Simulation summary

Calculations on an O atom (bonded to 1 Ga and 2 Zn; 3.54 Å from the defect) at interstitial H (charge +1; as a hydroxyl; nearest metals Ga at 2.4 Å, Ga at 2.5 Å, Zn at 2.9 Å, Zn at 3.1 Å and Ga at 3.2 Å) in low-density a-InGaZnO$_4$ (ρ = 5.24 g/cm³) with DFT-r2SCAN (remark: such values missed their lab check; a learned potential made the glass) yield a quadrupole coupling C_Q of ¹⁷O of -4.86 MHz and a field-gradient asymmetry η of 0.74.